Task: estimate the PET-OMAD-S (machine-learned potential) result for NbCuSn (P63/mmc).
Answer: cell volume per atom 17 Å3/atom

Q: What does PET-OMat-S+D3(BJ) (machine-learned potential) give for ordered AlP$_{0.4}$As$_{0.6}$ (Imm2)?
A: The enthalpy of formation is -0.5 eV per atom.

Task: estimate the HSE06 result for ordered AuGaTe$_{0.5}$Se$_{1.5}$ (C2).
Answer: direction-averaged hole mass m$_h$ (harmonic mean) 0.171 m_0

Q: What does LDA give for Ti$_2$Ni$_2$Si (Immm) (remark: doubtful: it includes the strain energy of another functional's geometry)?
A: The enthalpy of formation is -0.6 eV per atom.

Task: estimate the LDA result for Sr$_2$CdI$_6$ (P-31m) (3 GPa) (remark: without LO-TO splitting).
Answer: ω$_{max}$(Γ) 171 cm⁻¹

Task: estimate the MS2 result for TiWP$_2$ (P-3m1).
Answer: calculated E$_{gap}$ 0.0 eV

Q: What does r2SCAN give for GaAl$_2$P$_2$As (P3m1) (ε_[11-20] = -1%, uniaxial)?
A: The lowest zone-centre optic mode frequency (negative when imaginary) is 69.45 cm⁻¹, the mean κ$_{lat}$ (T = 300 K) is 46.28 W m⁻¹ K⁻¹, the lattice thermal conductivity perpendicular to the c axis at 300 K is 51.91 W m⁻¹ K⁻¹, the κ$_{ph}$ ∥ c at 300 K is 35.02 W m⁻¹ K⁻¹ and the average lattice thermal conductivity of the isotopically pure crystal at 300 K is 47.03 W m⁻¹ K⁻¹.

Task: estimate the r2SCAN+rVV10 result for Ca$_2$LaC$_2$ (R-3m).
Answer: DOS within ~0.2 eV of E$_F$ 1.529 states/eV per atom

Q: What does PBEsol give for RbCrF$_6$ (R-3) (-1.2% (0001) biaxial strain)?
A: The net spin moment is 0.1 Bohr magnetons per atom.

Q: What does GFN1-xTB (tight binding) give for Pd$_7$Cu (Fm-3m)?
A: The modulus of rigidity (Hill average) is 22.16 GPa, the modulus of elasticity (Hill average) is 63.12 GPa, the second-order elastic constant C$_{11}$ is 156.4 GPa, the second-order elastic constant C$_{12}$ is 128.8 GPa, the second-order elastic constant C$_{44}$ is 30.47 GPa and the Poisson's ratio (Voigt–Reuss–Hill average) is 0.424.

Task: estimate the HSE12s+SOC result for Ni$_4$AuSn$_3$ (P4/mmm) (constrained to the Ni$_4$AuGa$_3$ lattice).
Answer: calculated E$_{gap}$ 0.0 eV

Q: What does r2SCAN+D3(BJ) give for Sc$_4$SeS$_3$Cl$_4$ (Fmm2) (remark: doubtful)?
A: The direction-averaged hole mass m$_h$ (harmonic mean) is 0.637 m_0.

Q: What does LAK give for platinum (Fm-3m)?
A: The DOS within ~0.4 eV of E$_F$ is 1.561 states/eV per atom.

Q: What does PET-OMat-S (machine-learned potential) give for SrCa$_2$Cu (P4mm)?
A: The second-order elastic constant C$_{44}$ is 12.10 GPa, the Poisson's ratio (Voigt–Reuss–Hill average) is 0.271, the longitudinal acoustic velocity (polycrystalline average) is 3.497 km s⁻¹, the polycrystalline transverse sound velocity is 1.960 km s⁻¹ and the θ$_D$^el is 200.1 K.

Task: estimate the N12 result for Mg₂Cd₄TeSSe₄ (#12) ((001) in-plane biaxial strain of -2.25%).
Answer: cell volume per atom 22 Å3/atom

Q: What does AM05 give for MoRh$_2$Zn (P4/mmm)?
A: The lowest zone-centre optic mode frequency (negative when imaginary) is 141.9 cm⁻¹.